DFT results

1. reaction MoH2Cp2(g) + 2 SiH3N(CH3)2(g) → MoSi2(s) + 2 CH3NCH2(g) + 5 C2H2(g) + 5 H2(g): ωB97M(2) with measured sublimation enthalpies and rev-vdW-DF2's formation energy of the solid (remark: the same calculation in ωB97M-V missed its lab check) ΔHr at 298 K 10.66 eV
2. rutile tin(IV) oxide, N substitutional on O (N_O), charge +1, spin 1, about Cs symmetry, nucleus: N with 3 Sn at 2.14 to 2.43 Å, part of the defect and with the most spin: HSE06 hybrid DFT (remark: this charge is never the stable one) ¹⁴N HFC principal value Aii (lowest in magnitude) -22.1 MHz, ¹⁴N HFC principal value Aii (second largest in magnitude) 31.8 MHz, A(¹⁴N) principal value (largest in magnitude) 43.7 MHz, core spin-polarisation contribution to the ¹⁴N Fermi contact term -40.8 MHz
3. reaction Ru(EtCp)* + O* → Ru(cyclo[C(CH2CH3)CCHCHCH])* + OH* on Ru(10-15): RPBE//rev-vdW-DF2 (remark: this method puts whole depositions too far uphill) surface reaction energy ΔE, each adsorbate in its own cell 0.70 eV
4. rhombohedral IGZO [R3m], As substitutional on Zn (As_Zn), μi = μi(pure element) for every species: HSE06 hybrid DFT (remark: not checked against measurements) formation energy with the Fermi level at midgap -0.69 eV, energetically most favorable charge state, Fermi level halfway between VBM and CBM 3 e, formation energy at the VBM for charge state +3 -5.24 eV
5. monoclinic HfO2(010) film with W(110) top and bottom electrodes and 5.6 × 10¹⁴ cm⁻² of extra oxygen, Hf atom (bonded to 7 O at 2.02 to 2.22 Å; 3.3 Å into the monoclinic HfO2(010) from the electrode's outer plane) in a stack: LAK ΔSCF on r2SCAN geometries (remark: atoms' shifts narrowly missed their lab check; one small model of the interface; the oxide's binding energies are probably too high) ΔEB(Hf 4f) relative to HfF4 vapor (solid referred to the Fermi level, vapor to the vacuum level) -8.65 eV
6. monoclinic zirconium(IV) oxide [P21/c], C substitutional on O (C_O), charge -1, spin 1/2, on the O site with 4 Zr at a mean 2.21 Å, about C1 symmetry, nucleus: Zr with 6 O at 2.10 to 2.25 Å and 1 C at 2.24 Å, 2.24 Å from the atom with the most spin: HSE06 hybrid DFT (remark: this charge is never the stable one) e²qQ/h (⁹¹Zr) 32.1 MHz, asymmetry parameter of the electric-field-gradient (EFG) tensor 0.77, local spin population from Voronoi analysis -0.002 electrons, atomic s spin population ρs (PAW sphere) -0.002 electrons, integrated p spin density inside the atomic PAW sphere -0.001 electrons, Nd↑ − Nd↓ in the atom's PAW sphere -0.005 electrons
7. elementary step SiHCH3* + * → CH3* + SiH* on Si-terminated Mo3Si(110): r2SCAN+rVV10//rev-vdW-DF2 (remark: the same calculation in rev-vdW-DF2 missed its lab check) activation energy (Ea) relative to the adsorbed reactant state 1.28 eV
8. hydrogen-terminated GaN(0001) surface, reaction H(g) + H* → H2(g) (abstraction by a radical) at a surface Ga atom, θ_H = 0.75 ML, cell area 1.05 nm²: r2SCAN+rVV10 (remark: this method missed its lab check on barriers; no saddle was found) activation barrier from the start of the path 0.00 eV, Ea,overall incl. desorption (largest energy increase from any state to a later one) 0.24 eV
9. amorphous HfO2 with 6.7 OH per nm², reaction [C4H9N]H* + Hf(NMe2)4 → [C4H9N]Hf(NMe2)3* + HNMe2 (Hf(NMe2)4 = tetrakis(dimethylamido)hafnium) at a full inhibitor layer of butylamine (bound by BuNH2 + OH* → C4H10N* + H2O; 4.2 per nm²), 1.19 nm² cell: r2SCAN+rVV10 (remark: one patch of a glass that a learned potential made) Bader charge of the reacting H atom at the transition state 0.46 e, Bader charge of the reacting Hf atom at the transition state 2.43 e
10. alpha-aluminum(III) oxide, Fe substitutional on Al (Fe_Al), charge +2, spin 3/2, about C3 symmetry, nucleus: Fe with 6 O at 1.80 to 1.91 Å, part of the defect and with the most spin: PBEsol on HSE06 geometries (remark: transition-metal guests' couplings missed their lab check; the orbital term is left out, and may be large) isotropic hyperfine constant a of iron-57 -13.1 MHz, axial component T of the ⁵⁷Fe hyperfine tensor (A∥ = a_iso + 2T) 0.12 MHz
11. substitutional N on one Te site with an adjacent Te vacancy on the opposite side of free-standing monolayer 2H-MoTe2: r2SCAN+rVV10 (remark: a lower bound, as the guest's own compounds aren't counted; not checked against measurements) E^f(q = 0) at the Mo-rich limit, N chemical potential set by gaseous N2 1.38 eV, E^f(q = 0) at the Te-rich limit, N chemical potential set by gaseous N2 2.04 eV
12. dissociative ionization of gaseous PdS by electron impact to form Pd⁺ + S + 2 e⁻: B2GP-PLYP-D3(BJ)//ωB97X-D3(BJ) (remark: not checked against measurements; includes a large, rough spin-orbit shift) reaction threshold energy from thermochemistry at 0 K 11.04 eV
13. non-crystalline Ga-Zn oxide of metal composition Ga:Zn = 5:1, Ga atom (neighbours O at 1.82, 1.84, 1.89 and 1.90 Å; nearest metal Ga at 2.80 Å; 6.34 Å from the defect) at an O vacancy holding one H (charge 0; as H on metal; the missing O was bonded to 2 Ga and 2 Zn; nearest metals Zn at 1.8 Å, Ga at 1.9 Å, Zn at 2.2 Å, Ga at 2.3 Å and Ga at 3.2 Å): LAK on r2SCAN geometries (remark: a learned potential made the glass; this form is never the stable one in HSE06) s contribution to the local spin moment in the PAW sphere 0.002 electrons, p component of the local spin magnetization in the PAW sphere 0.002 electrons, d component of the site-projected spin magnetisation (PAW sphere) 0.001 electrons
14. CH2CO* on Mo(110): optB88-vdW//rev-vdW-DF2 (remark: the same calculation in rev-vdW-DF2 missed its lab check) ΔE_ads (negative for stable adsorption) -2.79 eV, formation energy relative to CH4(g), H2O(g) and H2(g) 0.99 eV
15. OH/H-terminated Ge(100)-(2×1) (one of each per dimer, all OH on the same side of the dimer row), band of the Hf-N stretch of N bonded to two C and Hf (mixed with the rock of CH3 bonded to N; 2 modes per cell) at the reacting site after the step O-H* + Hf(NMe2)4 → O-Hf(NMe2)3* + HNMe2, computational cell 1.3 nm² in area: rev-vdW-DF2 (remark: not checked against measurements; the product may have lower forms) infrared intensity per cell for polarization perpendicular to the surface 8.9 km/mol
16. Si substituting for Ti at the (131) twin boundary in C54 TiSi2, one antisite atom per 0.73 nm², with a the shortest axis and c the longest: DFT (PBEsol) (remark: not checked against measurements) lowest segregation energy, referenced to a substitutional site in bulk TiSi2 (negative values favour segregation) -1.17 eV
17. P42/nmc-phase Hf0.5Zr0.5O2 whose cation sites are 6.25% Gd and whose O sites are 1.56% vacant, the vacancies compensating the dopant, -3% biaxial strain relative to the polar phase's (111) plane, lowest-energy orientation for this phase, one Hf15Zr15Gd2O63 SQS cell: r2SCAN+rVV10 (remark: not checked against measurements; the tetragonal cell is distorted, and is tetragonal only on average) mean high-frequency relative permittivity 4.79
18. bare Cu(111), surface Cu atom (bonded to 9 Cu, and to S of the adsorbate; 0.1 Å above the adsorbate-free surface's top heavy atom) beside intact adsorbed EtSH, coverage 1.14 per nm²: RPBE ΔSCF on r2SCAN+rVV10 geometries (remark: its lab check passed, but had no case like this) Cu 2p3/2 XPS peak position on a Fermi-referenced binding-energy scale calibrated with one measured line 932.80 eV, Cu 2p3/2 binding energy shift relative to the substrate peak -0.01 eV
19. the reaction CCH2CH2CCCH2CHC* → CCH2CH2C* + CCH2CHC* on Ir(211): rev-vdW-DF2 (remark: not checked against measurements) surface reaction energy ΔE, each adsorbate in its own cell -0.30 eV
20. elemental silicon, complex formed by a N interstitial defect and a N interstitial defect (N_i–N_i), charge 0, C2h symmetry, local vibrational mode: the 3rd highest of 8, shared by the defect's N and N: r2SCAN meta-GGA harmonic isotopic shift on replacing both ¹⁴N atoms of the defect with ¹⁵N -17.7 cm^-1
21. Si-doped SnO2 (P42/mnm, 4.17% of Sn sites substituted, 1.1×10²¹ cm⁻³), periodically doped with neutral impurities, r2SCAN cell parameters from before doping, excluding SOC: HSE06 on r2SCAN geometries (remark: this method missed its lab check) calculated doping-induced band gap change between the host-like band edges -0.203 eV
22. H-terminated Si0.5Ge0.5(100)-(2×1) (one H per dimer atom), surface Ge atom (bonded to H and 2 Ge; 0.3 Å above the adsorbate-free surface's top heavy atom) beside intact adsorbed 1,3-dimethylimidazol-2-ylidene, adsorbed at an areal density of 0.82/nm²: r2SCAN on r2SCAN+rVV10 geometries (remark: one random arrangement of the alloy; at best metastable, as a reacted form is lower; a bond of the surface opens) Bader effective charge of germanium in the ground state 0.17 e, q_Bader(Ge) with the core hole (hole charge included) 0.04 e
23. amorphous Ga-Zn oxide (Ga:Zn = 1:1), Zn atom (with a share of the trapped electrons; neighbours O at 1.93, 1.97 and 2.10 Å; nearest metal Zn at 2.44 Å; 2.42 Å from the defect) at interstitial H (charge -1; as a hydroxyl; nearest metals Ga at 2.4 Å, Zn at 2.4 Å, Zn at 2.7 Å, Zn at 3.1 Å and Zn at 3.2 Å): HSE06 on r2SCAN geometries (remark: such values missed their lab check; a learned potential made the glass; metals trap two of the electrons, and in HSE06 such forms are almost never as stable as charge +1; includes a lasting rearrangement of the glass) ⁶⁷Zn quadrupolar coupling constant C_Q 14.6 MHz, EFG tensor asymmetry 0.33
24. amorphous SiO2 with 4.1 OH per nm², bis(cyclopentadienyl)dimethylhafnium adsorbed, 1.45 nm² cell, gas at 10 Pa: transition-state theory on HSE06-D3(BJ)//r2SCAN+rVV10 (remark: not checked against measurements; one patch of a glass that a learned potential made; the slab has a lower form) log10 θeq of the intact molecule at 250 °C, neglecting reactions -2.2
25. chlorine incorporated in place of oxygen in an amorphous In-Zn-O network (In-to-Zn ratio of 2 to 1), O site originally coordinated by three In (2.11, 2.14, 2.16 Å) and one Zn (2.39 Å), EF at the CBM, referenced to ½Cl2 and ½O2: r2SCAN meta-GGA (remark: a learned potential made the glass; not checked against measurements; one site in one model) formation energy in charge state +1 0.90 eV
26. *OH → *H + *O on Rh(111), O precoverage 9.9 atoms/nm², slab area 1.01 × 10⁻¹⁴ cm² per cell: rev-vdW-DF2 (remark: this method missed its lab check on clean surfaces' barriers; the layer rearranges into a higher form than its reference, and a lower one may exist; the search may have missed a lower arrangement of the layer) activation energy (Ea) relative to the adsorbed reactant state 1.35 eV, transition-state energy relative to that on the clean surface, both referenced to the gas phase 1.19 eV
27. clean tungsten (110) surface, WCl5 adsorbed on a full inhibitor layer of acetylacetone (enol) (bound by Hacac → C5H7O2* + ½ H2; 2.7 per nm²), less one molecule per cell,, 1.48 nm² of surface per supercell: r2SCAN+rVV10 nearest-neighbour distance from the molecule's Cl to surface W 2.46 angstrom, d_min(W_mol–W_surf) 2.65 angstrom, precursor W height above the top non-hydrogen atom of the undisturbed layer -1.1 angstrom, net Bader charge on the adsorbed molecule -1.78 e
28. a free-standing (100) film of 8 cation layers cut from rock salt (Fm-3m) MgO, bare: r2SCAN+rVV10 (remark: not checked against measurements) surface formation energy (mean of both faces) 1.28 J m⁻², energy relative to the bulk rock salt (Fm-3m) phase 175.6 meV per cation, abs(E_vac(top face) − E_vac(bottom face)) 0.00 eV
29. the aqueous cleavage of the Si-H bond of Si(OSiH3)3-H (a cluster model of silicon's native oxide) by water (helped by H3PO4), 3 further explicit waters, etchant at 1 mol/L, associative path: ωB97M-V/C-PCM//B3LYP-D4 (remark: this method missed its lab check) G(reactant complex) − G(separated reactants) at 25 °C 34.2 kJ mol⁻¹, G_rel of the intermediate (adduct, 25 °C, separated reactants as reference) 92.3 kJ mol⁻¹, G_rel of TS2 (Si-H scission, 2 H transfers, T = 25 °C, isolated reactants as zero) 112.8 kJ mol⁻¹, ΔG of the product complex vs. separated reactants (25 °C) -58.6 kJ mol⁻¹
30. non-crystalline In-Ga oxide of metal composition In:Ga = 1:1, In atom (bonded to 6 O; 3.61 Å from the defect) at interstitial H (charge -1; as H on metal; nearest metals In at 1.9 Å, In at 2.3 Å, In at 2.7 Å, In at 3.2 Å and Ga at 3.4 Å): r2SCAN meta-GGA (remark: not checked against measurements; a learned potential made the glass; usually not the lowest form at this charge; without the cell's charged background, about 0.2 eV higher per unit of positive charge; with the core hole its sign may differ) initial-state In 1s core-level binding energy shift relative to the In average in the defect-free film 0.03 eV, initial-state chemical shift of the In 1s XPS binding energy from the same atom's defect-free value -0.15 eV
31. β-trisilicon tetranitride, As substitutional on N (As_N), As_N at Wyckoff position 6h, q = 0, relaxed off-center, defect concentration 1 × 10²⁰ cm⁻³, T = 300 K, within the RTA: PBEsol (partly with r2SCAN force constants) + T-matrix and Boltzmann transport (remark: the same calculation in r2SCAN missed its lab check; may not be converged in the phonon mesh; this method makes the pure crystal's conductivity far too high) phonon frequency at 50% cumulative lattice thermal conductivity 3.6 THz, mean free path below which phonons carry 50% of the heat 65 nm
32. gas-phase reaction Nb(NtBu)(OEt)3 → Nb(NtBu)(OEt)2 + OEt: a collision-limit estimate on CCSD(T)//PBE0-D3(BJ) (remark: not checked against measurements) common logarithm of an upper bound on the high-pressure-limit rate constant in s⁻¹ at 200 °C -28.8, common logarithm of an upper bound on the high-pressure-limit rate constant in s⁻¹ at 300 °C -20.1, common logarithm of an upper bound on the high-pressure-limit rate constant in s⁻¹ at 400 °C -14.0